Computed values

| compound | method | remark | energy of a surface-bond-breaking form relative to the ground-state intact form [eV] |
|---|---|---|---|
| a 6-atom Al cluster on α-cristobalite SiO2(101) with 2.4 OSiMe3 and 2.4 OH per nm² | r2SCAN+rVV10 | this method missed its lab check; reactions weren't searched for, so a lower one may exist | -3.70 |
| cluster of 3 iron atoms on an octahedrally coordinated (1T) PtSe$_2$ monolayer | r2SCAN+rVV10 | this method missed its lab check; reactions weren't searched for, so a lower one may exist | -4.05 |